According to HSE06 on r2SCAN geometries, an O atom (bonded to 1 Ga and 3 Zn at 1.86 to 2.13 Å) in amorphous Ga-Zn mixed oxide with a molar Ga-to-Zn ratio of 1:2 (defect-free, quenched sample 3) (remark: such values missed their lab check; a learned potential made the glass) has a ¹⁷O QCC (C_Q) of 2.81 MHz.
According to ωB97X-D3(BJ), gaseous RuH(cymene)(PH2) (cymene: p-cymene) has an electric dipole magnitude of 3.28 D.
At the PBEsol level, MoSi2 (C11b) (211) twin boundary with Ru on Si sites (one solute atom per 0.85 nm²) (remark: not checked against measurements; the solute relaxes over 1 Å off that site) shows a lowest segregation energy, referenced to a substitutional site in bulk MoSi2 (negative values favour segregation) of -2.63 eV.
According to r2SCAN, a Zn atom (bonded to 4 O; 3.19 Å from the defect) at an O vacancy holding two H (charge +2; as one H on metal and a hydroxyl; the missing O was bonded to 4 Zn; nearest metals Zn at 1.9 Å, Zn at 1.9 Å, Zn at 2.1 Å, Zn at 3.2 Å and Zn at 3.4 Å) in amorphous In-Zn oxide (In:Zn = 1:3) (remark: not checked against measurements; a learned potential made the glass; without the cell's charged background, about 0.2 eV higher per unit of positive charge; with the core hole its sign may differ) has an initial-state Zn 1s core-level shift (CLS) from the mean Zn binding energy in the defect-free film of 0.36 eV and a Zn 1s binding energy shift in the initial-state approximation, relative to the same atom without the defect of 0.06 eV.
At the r2SCAN+rVV10//rev-vdW-DF2 level, the reaction Ni(cyclo[C(CHCH3)CHCHCHCH])(EtCp)* → Ni(EtCp)* + cyclo[C(CHCH3)CHCHCHCH]* on Al-terminated NiAl(100) (remark: this method puts whole depositions too far uphill; a bond is so stretched that an adsorbate may be little more than its pieces) shows a reaction energy at infinite separation of the adsorbed species of -0.87 eV.
According to HSE06 on r2SCAN geometries, an O atom (bonded to 2 In, 1 Ga and 1 Zn; to 2 In and 2 Ga without the defect; 1.62 Å from the defect) at an O vacancy (charge +2; the missing O was bonded to 1 In, 2 Ga and 1 Zn; nearest metals In at 2.0 Å, Ga at 2.0 Å, Zn at 2.2 Å, Ga at 2.4 Å and Ga at 3.4 Å) in amorphous 2:3:1 indium-gallium-zinc oxide (remark: such values missed their lab check; a learned potential made the glass; includes a lasting rearrangement of the glass) has a ¹⁷O QCC (C_Q) of 4.51 MHz.
According to rev-vdW-DF2, Zr(CH3)F3* → ZrF3* + CH3* on aluminum-terminated D0₂₃-phase ZrAl3(110) (remark: this method missed its lab check) has an activation energy from the adsorbed reactant of 1.00 eV.
At the HSE06 on r2SCAN geometries level, an O atom (bonded to 4 Zn; 2.57 Å from the defect) at an O vacancy holding two H (charge +2; as one H on metal and a hydroxyl; the missing O was bonded to 1 Ga and 3 Zn; nearest metals Ga at 1.7 Å, Zn at 2.1 Å, Zn at 2.1 Å, Zn at 2.3 Å and Zn at 3.4 Å) in amorphous Ga-Zn mixed oxide with a molar Ga-to-Zn ratio of 1:5 (remark: such values missed their lab check; a learned potential made the glass) shows a ¹⁷O QCC (C_Q) of 2.72 MHz.
According to RPBE//rev-vdW-DF2, the reaction SiCl2SiCl3* → SiCl3* + SiCl2* on Si/Ti-terminated C54-TiSi2(131) (axes a < b < c) (remark: not checked against measurements) has a reaction energy at infinite separation of the adsorbed species of -1.28 eV.
According to r2SCAN, N substituting for O (NO) in ordered Hf0.5Zr0.5O2 in No. 7 (on the O site with 2 Hf + 2 Zr neighbours at a mean 2.19 Å, net spin 1 μB at charge 0 and 0 μB at charge -1, in a metastable form at charge 0) (remark: one charge is never the lowest (negative U); such values missed their lab check) has a Franck–Condon shift dFC in charge state 0, from the geometry of charge state -1 of 0.93 eV, a SHR in charge state 0, from the geometry of charge state -1 of 27, a ħΩ (charge 0, 0/-1 configuration coordinate) of 27 meV, a Franck–Condon shift dFC in charge state -1, from the geometry of charge state 0 of 1.15 eV, a SHR in charge state -1, from the geometry of charge state 0 of 32 and a ħΩ (charge -1, 0/-1 configuration coordinate) of 31 meV.
According to HSE06 (relaxed in HSE06), an O vacancy holding one H in amorphous In-Al-Zn oxide (In:Al:Zn = 3:1:2) (mean over sites, Fermi level at the conduction band minimum, against ½O2 and ½H2) (remark: a learned potential made the glass; not checked against measurements; some of its traps are shallow in r2SCAN, and may ionise in a larger cell; at some sites another trap is over 1 eV lower) has an E_form, charge state -1 of 4.37 eV.
At the r2SCAN level, As in bcc Mo at the Σ = 3 symmetric tilt boundary, GB plane (111), rotation axis [1-10] (one solute atom per 0.69 nm²) (remark: not checked against measurements) shows a segregation energy to the free surface, referenced to a substitutional solute in bulk Mo, most favourable site on either fracture surface (negative favours segregation) of -2.87 eV.